alpha-cristobalite SiO₂ (101) surface carrying 4.9 × 10¹⁴ single silanols/cm², band of the bend of OH bonded to Si (mixed with the motion of the slab's own bonds; Si-O stretch of OH bonded to Si; 2 modes per cell) at the reacting site before the step O-HfCl3* + H2O2 → O-HfCl2(OOH)* + HCl (earlier: HfCl4 binds at O-H and loses Cl as HCl), 1.6 nm² supercell
functional: r2SCAN+rVV10
remark: such values missed their lab check in r2SCAN+rVV10; less sure, as it couples to atoms that were held
harmonic frequency ω of the band's lowest-frequency mode: 858 1/cm
ω_harm (highest mode of the band): 875 1/cm
harmonic vibrational wavenumber for light polarised along the surface normal: 874 1/cm
harmonic vibrational wavenumber for polarisation in the surface plane: 861 1/cm